Q: What does HSE give for a thin film exposing the (110) face of SnZr8 (≈14-Å-thick layer, film plane {100} in the underlying cubic frame, outermost Zr exchanged for Ti)?
A: The electronic density of states near the Fermi level (within about 0.2 eV) is 0.600 states/eV per atom, the spin polarisation near the Fermi level is 11.43 % and the largest on-site spin moment is 1.574 Bohr magnetons.

Task: estimate the GGA-PBEsol result for LiNbO3-type magnesium titanate(11-20) (thickness t = 7.6 Å).
Answer: ionization potential (IP) 6.97 eV

Task: estimate the GGA-PBEsol result for Cu4ZrMg3(10-10) (R-3m) (thickness t = 5.1 Å) (remark: doubtful: the cells may differ in a second way, such as a distortion that only some of them made, so their differences needn't come from the stated change).
Answer: vacuum work function 3.54 eV

Q: What does r²SCAN give for TaZr4N4 (I4/m)?
A: The unit-cell edge length a is 7.086 Å and the unit-cell parameter c is 4.638 Å.